DFT results

TASK run on near-interfacial oxygen vacancy in the Al2O3/Ge(001) system, 0.4 Å into the amorphous Al2O3 from interface 1, the upper (001) face of Ge against Al2O3, at a site bonded to 1 Al + 2 Ge (remark: one site in one model; a metastable level in HSE06; includes a wider rearrangement of the stack; the carrier is trapped on other atoms nearby; its rebonding leaves an atom further out short of a bond; the same calculation in HSE06 missed its lab check) finished: transition level above valence band of Ge (-1/-2) = 0.48 eV
HISS run on an O vacancy near the interface of HfO2 on Ge(001), 0.4 Å into the amorphous HfO2 from interface 1, the upper (001) face of Ge against HfO2, at a site bonded to 2 Ge + 1 Hf (remark: one site in one model; a metastable level in HSE06; includes a wider rearrangement of the stack; the same calculation in HSE06 missed its lab check) finished: transition level above valence band of Ge (-1/-2) = 0.86 eV
TASK run on near-interfacial V_Ge center in a SiO2-on-Ge(001) stack, 3.4 Å into the Ge from interface 1, at a site bonded to 4 Ge (remark: one site in one model; not converged with the cell's size; the same calculation in HSE06 missed its lab check) finished: transition level above valence band of Ge (-1/-2) = 0.18 eV